First-principles data

Task: estimate the PBEsol result for GaAlSTe2 (space group Cc).
Answer: formation energy -0.49 eV per atom

Q: What does LDA give for TaRh3 (space group P6_3/mmc)?
A: The formation energy is -0.61 eV per atom.

Q: What does OFR2 give for TaMo5Rh2 (space group P-4m2) (remark: doubtful: it includes the strain energy of another functional's geometry)?
A: The formation energy is -0.06 eV per atom.

Task: estimate the PBEsol result for MgGaAlSeS2Te (space group P1).
Answer: lowest zone-center optical phonon frequency (negative if imaginary) 70.29 cm^-1, ε∞ (isotropic average) 6.253 and long-wavelength refractive index n∞ averaged over polarisation directions 2.501

Task: estimate the WC result for K4OCl2 (space group I4/mmm) (remark: doubtful: it includes the strain energy of another functional's geometry).
Answer: formation energy -1.58 eV per atom

Task: estimate the GLLB-SC result for AsSeCl (space group P3m1) (P = 3 GPa).
Answer: calculated E_gap 1.75 eV

Q: What does PBEsol give for Na2YInO4 (space group P2/m) (remark: without LO-TO splitting)?
A: The highest Γ-point phonon frequency is 508 cm^-1.

Task: estimate the SevenNet-0 (machine-learned potential) result for rocksaline MgMoN2 (shear strain of +4.5% between the [0001] and [11-20] directions).
Answer: strain energy Es 5.815 meV/atom and shearing stress (τ) 4.250 GPa

Q: What does DSH give for CdZnS2 (space group P6_3mc)?
A: The calculated Eg^dir is 2.901 eV.

Q: What does r2SCAN+D3(BJ) give for Al5GaTe6 (space group Cm)?
A: The volumetric mass density is 4.284 g/cm^3, the mean nearest-neighbor separation is 2.589 Å, the lattice parameter a is 17.92 Å, the b-axis lattice constant is 4.092 Å, the c-axis length is 10.67 Å and the lattice angle β of the conventional cell is 106.1 degrees.

Q: What does PBEsol give for ScWN3 (space group P2_1/m)?
A: The mean separation ⟨d⟩ between scandium and its 6 closest neighbors is 2.217 Å.

Q: What does PBEsol give for SnGe6Si (space group P3m1) (P = 0.5 GPa)?
A: The calculated E_gap is 0.00 eV.